SCAN gives Ca3Cu6As3Sb2P (P31m) a density of states within about 0.4 eV of the Fermi energy of 0.548 states/eV per atom.

r2SCAN meta-GGA predicts that a neutral Ca vacancy in Ca2Mg5Y (I4/mmm) (32-atom cell) has a density of states within about 0.4 eV of the Fermi energy of 0.682 states/eV per atom.

optB88-vdW predicts that SrNiSe2 (Cmcm) has a density of states within about 0.4 eV of the Fermi energy of 0.488 states/eV per atom.

r2SCAN meta-GGA gives Zn substituting for Cu (site 2 of 2) in CoNi5Cu4 (P4/mmm) (25% Zn) a density of states within about 0.4 eV of the Fermi energy of 0.883 states/eV per atom, a near-EF spin polarization of -38.56 %, a net spin magnetization integrated over the cell of 3.55 μB and a highest spin magnetic moment among all atomic sites of 2.051 μB.

HISS gives substitutional Pt on the Ir site (next to 1 Co and 6 La) in La6Ir2CoAu intermetallic (No. 146) (1 out of 6) a density of states within about 0.4 eV of the Fermi energy of 0.666 states/eV per atom.

r2SCAN meta-GGA predicts that Zr2MnIr2NiAl2 (No. 115) has a density of states within about 0.4 eV of the Fermi energy of 0.517 states/eV per atom.

HSE12s predicts that a neutral Sr interstitial in Sr2IrNi (R3m) (28-atom cell) has a density of states within about 0.4 eV of the Fermi energy of 0.565 states/eV per atom.

HSE06 hybrid DFT gives ZrAl8B18 (zirconium aluminum boride) (No. 12) (dopants on nearby sites) a density of states within about 0.4 eV of the Fermi energy of 0.116 states/eV per atom.

r2SCAN meta-GGA predicts that substitutional Zn on the Mg site (site 3 of 3) in Mg5In intermetallic (No. 12) (1 out of 45) (remark: doubtful) has a density of states within about 0.4 eV of the Fermi energy of 0.360 states/eV per atom.

optPBE-vdW predicts that Nb13W3 intermetallic (No. 38) has a density of states within about 0.4 eV of the Fermi energy of 1.193 states/eV per atom.

DFT (PBEsol) predicts that substitutional Si on the C site (6-fold site) in Al8C3N4 (No. 166) (1 out of 9) has a density of states within about 0.4 eV of the Fermi energy of 0.111 states/eV per atom.

DFT-LDA predicts that the neutral C interstitial in Ag5Al7 intermetallic (No. 6) (24-atom host supercell) has a density of states within about 0.4 eV of the Fermi energy of 0.299 states/eV per atom.

DFT (PBEsol) predicts that a neutral vacancy on the B sublattice (site 1 of 3) in ScNbB3 (scandium niobium boride) (No. 63) (50-atom host supercell) has a density of states within about 0.4 eV of the Fermi energy of 0.316 states/eV per atom.

MS-B86bl predicts that A15 Mo3Si (Pm-3n) has a density of states within about 0.4 eV of the Fermi energy of 0.479 states/eV per atom.

DFT (PBEsol) gives TiNi5Si (titanium nickel silicide) (No. 123) a density of states within about 0.4 eV of the Fermi energy of 0.375 states/eV per atom.

r²SCAN+SOC gives a neutral vacancy on the Si sublattice (site 1 of 5) in Ge10Si5C (No. 1) (32-atom host supercell) a density of states within about 0.4 eV of the Fermi energy of 0.099 states/eV per atom.

DFT (PBEsol) gives a neutral vacancy on the Pd sublattice (site 1 of 4) in Ta2Pd9Au intermetallic (No. 123) (24-atom host supercell) a density of states within about 0.4 eV of the Fermi energy of 0.298 states/eV per atom.

HSE06 hybrid DFT gives Y substituting for Sr (16-fold site) in Sr3Ag11 (C2/m) (1 in 6) a density of states within about 0.4 eV of the Fermi energy of 0.324 states/eV per atom.

HSE06 hybrid DFT predicts that substitutional Al on the Ge site (6-fold site) in Ca3Mg4Ge4 (calcium magnesium germanide) (No. 12) (1 out of 12) has a density of states within about 0.4 eV of the Fermi energy of 0.156 states/eV per atom.

rVV10 predicts that VMo2TaS8 (vanadium molybdenum tantalum sulfide) (No. 44) has a density of states within about 0.4 eV of the Fermi energy of 0.260 states/eV per atom, a near-EF spin polarization of -22.41 % and a highest spin magnetic moment among all atomic sites of 0.994 μB.

DFT (PBEsol) predicts that substitutional As on the Ge site in GeSi7 (No. 166) (+0.8% biaxial strain in the (0001) plane (cubic {111}), 25% As substitution) has a density of states within about 0.4 eV of the Fermi energy of 0.446 states/eV per atom.

HISS gives Hf5TaC2 (hafnium tantalum carbide) (No. 156) a density of states within about 0.4 eV of the Fermi energy of 0.523 states/eV per atom.

HSE06 hybrid DFT gives Ti3Ni intermetallic (No. 44) a density of states within about 0.4 eV of the Fermi energy of 0.739 states/eV per atom.

r2SCAN meta-GGA gives Sc3Co7Ga2 intermetallic (No. 12) a density of states within about 0.4 eV of the Fermi energy of 0.797 states/eV per atom, a near-EF spin polarization of -46.32 % and a highest spin magnetic moment among all atomic sites of 1.756 μB.

DFT-LDA predicts that a neutral vacancy on the S sublattice (next to 4 Ni) in CoNi5S8 (cobalt nickel sulfide) (No. 119) (28-atom host supercell) has a density of states within about 0.4 eV of the Fermi energy of 0.577 states/eV per atom.

r2SCAN meta-GGA predicts that barium iridium trioxide (No. 15) has a density of states within about 0.4 eV of the Fermi energy of 0.587 states/eV per atom.

DFT (PBEsol) gives substitutional Hf on the Ti site (site 2 of 2) in gamma-trititanium pentaoxide (No. 15) (1 out of 12) a density of states within about 0.4 eV of the Fermi energy of 0.648 states/eV per atom.

HISS gives Pd4Ag5 (I4/mmm) (remark: doubtful) a density of states within about 0.4 eV of the Fermi energy of 0.218 states/eV per atom.

WC predicts that a neutral vacancy on the Zn sublattice (next to 3 Cu and 5 Zn) in La3Cu4Zn7 intermetallic (No. 12) (28-atom host supercell) has a density of states within about 0.4 eV of the Fermi energy of 0.605 states/eV per atom.

r²SCAN+SOC predicts that substitutional Ta on the Hf site (8-fold site) in Hf5CuPb3 intermetallic (No. 193) (x_Ta = 10%) has a density of states within about 0.4 eV of the Fermi energy of 0.658 states/eV per atom.

DFT (PBEsol) predicts that Cl substituting for P (site 2 of 7) in TaNbMo5P7 (P3m1) (1 in 21) has a density of states within about 0.4 eV of the Fermi energy of 0.448 states/eV per atom.

HSE06 hybrid DFT gives SnSi7C2Ge6 (No. 44) a density of states within about 0.4 eV of the Fermi energy of 0.120 states/eV per atom.